{"formula": "Nb2MoCN2", "sg": "P3m1", "case": "neutral C vacancy, 24-atom cell, from the pure elements", "xc": "r2SCAN+rVV10", "energy of formation [eV]": 3.1}
{"formula": "MgIrAgIn", "sg": "F-43m", "case": "neutral antisite silver on the iridium sublattice, supercell of 32 atoms", "xc": "DFT-r2SCAN", "average displacement of first-nearest-neighbor atoms away from the defect site [Å]": 0.067, "maximum host-atom displacement [Å]": 0.077}
{"formula": "(10-10)-oriented CeBr3 surface", "sg": "P63/m", "case": "13.8 Å thick film", "xc": "DFT-PBEsol", "ionization potential (IP) [eV]": 5.0}
{"formula": "Mg4NbRh5", "sg": "P4/mmm", "case": "(110) surface, 8.8 Å film", "xc": "DFT-HSE06", "average DOS within approximately ±0.2 eV of the Fermi level [states/eV per atom]": 0.367}